compound	system	functional	d(H-O) of the new bond, product [angstrom]	d(N-Ga) of the new bond, product [angstrom]
bare β-Ga2O3(010)	reaction NH3 → NH2* + H* (dissociative adsorption), 1.37 nm² surface cell	r2SCAN+rVV10	0.96	2.01